{"formula": "a-InGaZnO4 at a low density of 4.75 g/cm³", "case": "O vacancy (charge +1; the missing O was bonded to 2 In and 1 Zn; nearest metals In at 2.0 Å, In at 2.5 Å, Zn at 2.7 Å, Ga at 3.3 Å and In at 3.6 Å)", "xc": "HSE06 on r2SCAN geometries", "remark": "not checked against measurements; a learned potential made the glass; this form is never the stable one in HSE06", "rms EPR linewidth ΔB_rms (whole pattern, In, Ga and H hyperfine structure) [mT]": 499.2, "rms width of the whole ESR spectrum from In, Ga and H hyperfine coupling with the dominant nucleus omitted [mT]": 3.3, "spin participation number divided by the number of atoms in the cell (N ≈ 170)": 0.029}